Simulation summary

## AlHCl adsorbed on the Al-terminated NiAl(100) surface
rev-vdW-DF2 results
shortest bond from adsorbate Al to surface Al: 2.67 Å
shortest bond from adsorbate H to surface Al: 1.70 Å
Al-Cl bond length within the adsorbate: 2.13 Å
Al-H bond length within the adsorbate: 1.79 Å